Computed values

Task: estimate the PBEsol ΔSCF on r2SCAN+rVV10 geometries result for a surface O atom (bonded to Si, and to N of the adsorbate; 0.1 Å above the adsorbate-free surface's top heavy atom) beside reacted atomic N (turned into NH (with H from the slab, on O)) on silanol-terminated SiO₂ (α-cristobalite, (101) face) with 4.9 single ≡Si–OH sites per nm² (adsorbate coverage of 0.61 per nm²) (remark: its lab check passed, but had no case like this; other products may be lower).
Answer: BE(O 1s) relative to E_vac of the surface prior to adsorption (single-line experimental calibration) 539.73 eV and oxygen 1s core-electron binding energy shift (ΔCEBE) from the same level in the substrate 1.79 eV